First-principles data

With hybrid DFT (HSE06), we obtain for Ni₄Cr [I4/m] (remark: without LO-TO splitting) a top optical phonon of 292 cm⁻¹.